SrSc2F8 (space group I-42m) by AFQMC on cohesion (with the RPA's size correction) → AFQMC cohesive energy 5.72 eV/atom, fraction of the cohesive energy due to electron correlation 23 %
BaMg4Si3(101) surface (space group P4/mmm) by DFT (r2SCAN) → workfunction 2.24 eV
C4N4Te (space group P2_12_12_1) by hybrid DFT (HSE06) → calculated energy gap 2.25 eV
La2MnH6 (space group Fm-3m) by DFT (r2SCAN) → ΔHf -0.53 eV/atom
Cr6Ni16Si7 (space group Fm-3m) by DFT (r2SCAN) → B0 187 GPa
Li2BaSe2 (space group P-3m1) by AFQMC on cohesion (against r2SCAN) → AFQMC correction to the cohesive energy 0.04 eV/atom
VFeSb (space group P6_3/mmc) by OFR2 → ΔHf 0.09 eV/atom
Sc4SiS2 (space group Cmcm) by DFT (r2SCAN) → density ρ 3.35 g/cm³, energy above the lowest-energy combination of other phases 35 meV atom⁻¹, cohesion energy 5.30 eV/atom, total DOS at the Fermi energy 0.66 per eV per atom
sulvanite Cu3NbS4 (space group P-43m), (100) surface by r2SCAN+rVV10 → surface energy γ 0.63 J/m²
Fe2CoAl (space group F-43m), double counting: fixed, bands: r2scan, kelvin: 600 by r2SCAN+DMFT at 600 K with a fixed double counting, paramagnetic → DMFT bandgap Eg in the PM phase 0.0 eV, largest long-lived local moment along one axis in paramagnetic DMFT 2.35 Bohr magnetons, largest DMFT instantaneous local moment m_inst along the spin quantisation axis 2.64 Bohr magnetons
Rb2KMg3H9 (space group R-3m) by hybrid DFT (HSE06) → calculated Eg (direct) 4.59 eV
PdCu3Au4 (space group P4/mmm), (102) surface by DFT (r2SCAN) → workfunction 4.85 eV